the fragmentation of surface-bound Al(CH3CH(CH2)CH3)2F into the adsorbates Al(CH3CH(CH2)CH3)F and CH3CH(CH2)CH3 on γ-TiAl(110) terminated by aluminum was studied in rev-vdW-DF2 (remark: this method missed its lab check), where its transition-state energy relative to the adsorbed reactant equals 0.12 eV and its apparent activation energy relative to the gas-phase reactant equals -1.58 eV. N_Cu in Cu(110) (site depth 1.2 Å) (N relaxes off the site) was studied in BEEF-vdW on rescaled rev-vdW-DF2 geometries (remark: the same calculation in rev-vdW-DF2 missed its lab check on pure metals; metastable, as a structure with a displaced host atom lies lower), where its N-on-Cu defect formation energy E_f (chemical potentials: gas-phase NH3 − 3/2 H2 for N, elemental solid for Cu) equals 2.51 eV and its segregation energy E_seg with respect to the same type of site at a depth of 3.7 Å (negative if this site is favoured) equals -1.10 eV. Within detailed balance with unit sticking on optB88-vdW//rev-vdW-DF2, SiH3I adsorbed on Si-terminated ZrSi2(021) (axes c < a < b) (remark: the same calculation in rev-vdW-DF2 missed its lab check on binding energies) is found to have a log₁₀ of the desorption rate coefficient in s⁻¹ at 200 °C of 10.6, a log₁₀ of the desorption rate coefficient in s⁻¹ at 300 °C of 11.5 and a log₁₀ of the desorption rate coefficient in s⁻¹ at 400 °C of 12.1. the splitting of surface-bound Si2H6 into 2 surface-bound SiH3 fragments on rhodium(111) with a pre-existing silicon coverage of 9.9 atoms per nm² (1.01 nm² cell) was studied in rev-vdW-DF2 (remark: not checked against measurements), where its Δ_rE for separately adsorbed species equals -1.31 eV.